Calculated properties

r2SCAN gives CaYAuSe$_3$ (P2$_1$/m) a density of states at the Fermi level with spin-orbit coupling of 0.01 per eV per atom.